[HSE06 + transition-state theory with a kT/h prefactor] an O vacancy near the interface of amorphous ZrO2 on amorphous SiO2, 1.2 Å into the amorphous ZrO2 from interface 1, total charge 0, reaction: the O vacancy + H2 → 2 H on its cations (remark: one path at one site in one model; the bonds that change differ from those named; the H2 is bound to the site; may include a change elsewhere in the stack; not checked against measurements): log10 of the zero-point-corrected reverse rate per second (at 125 °C) = -7.2, log10 of the zero-point-corrected reverse rate per second (at 400 °C) = 1.2
[HSE06 + transition-state theory with a kT/h prefactor] intact Ga–O bond near the amorphous HfO2/amorphous InGaZn4O7 interface, 2.1 Å into the amorphous InGaZn4O7 from interface 1, total charge 0, reaction: Ga-O + H2 → Ga-H + H-O (remark: one path at one site in one model; the products have a lower arrangement; not checked against measurements): log10 of the zero-point-corrected reverse rate per second (at 125 °C) = 8.8, log10 of the zero-point-corrected reverse rate per second (at 400 °C) = 10.7
[r2SCAN + transition-state theory with a kT/h prefactor] three-coordinated Si defect (2 × Si, 1 × O neighbors) near the interface of Si(001) with Al2O3, 0.6 Å into the Si from interface 2, the lower (001) face of Si against Al2O3, total charge +1, reaction: Si-H + H on an anion → bare Si + H2 (remark: one path at one site in one model; the same calculation in HSE06 missed its lab check): log10 of the zero-point-corrected reverse rate per second (at 125 °C) = 7.6, log10 of the zero-point-corrected reverse rate per second (at 400 °C) = 10.0
[HSE06 + transition-state theory with a kT/h prefactor] dangling bond on a Ga atom back-bonded to two As and one O, near the interface between Al2O3 and In0.5Ga0.5As(001) terminated by cations, 0.5 Å into the In0.5Ga0.5As from interface 2, the lower cation-terminated (001) face of In0.5Ga0.5As against Al2O3, total charge 0, reaction: Ga-H + H′2 → Ga-H′ + HH′ (remark: one path at one site in one model; not checked against measurements): log10 of the zero-point-corrected reverse rate per second (at 125 °C) = 3.9, log10 of the zero-point-corrected reverse rate per second (at 400 °C) = 7.8
[HISS + transition-state theory with a kT/h prefactor] oxygen atom at a regular site near the amorphous Al2O3/amorphous InGa3Zn2O8 interface, 3.9 Å into the amorphous InGa3Zn2O8 from interface 2, total charge +1, reaction: O-H → H on another O, sought towards the channel's middle (remark: one path at one site in one model; not checked against measurements): log10 of the zero-point-corrected reverse rate per second (at 125 °C) = 1.4, log10 of the zero-point-corrected reverse rate per second (at 400 °C) = 6.4
[HISS + transition-state theory with a kT/h prefactor] near-interface oxygen vacancy in a-Al2O3/a-InGaZn4O7, 0.2 Å into the amorphous InGaZn4O7 from interface 2, total charge +1, reaction: H in the O vacancy → the vacancy + H on a nearby anion (remark: one path at one site in one model; may include a change elsewhere in the stack; the end differs between HSE06 and r2SCAN; not checked against measurements): log10 of the zero-point-corrected reverse rate per second (at 125 °C) = -12.2, log10 of the zero-point-corrected reverse rate per second (at 400 °C) = -1.7
[HISS + transition-state theory with a kT/h prefactor] a regular O atom near the interface of amorphous Al2O3 on amorphous InGaZnO4, 3.8 Å into the amorphous InGaZnO4 from interface 1, total charge +1, reaction: O-H → H on another O, sought towards the channel's middle (remark: one path at one site in one model; not checked against measurements): log10 of the zero-point-corrected reverse rate per second (at 125 °C) = -0.5, log10 of the zero-point-corrected reverse rate per second (at 400 °C) = 5.2
[HSE06 + transition-state theory with a kT/h prefactor] an O vacancy near the interface of amorphous SiO2 on β-Ga2O3(010), 0.8 Å into the β-Ga2O3 from interface 1, total charge +1, reaction: H in the O vacancy → the vacancy + H on a nearby anion (remark: one path at one site in one model; may include a change elsewhere in the stack; the products have a lower arrangement; not checked against measurements): log10 of the zero-point-corrected reverse rate per second (at 125 °C) = 1.8, log10 of the zero-point-corrected reverse rate per second (at 400 °C) = 6.6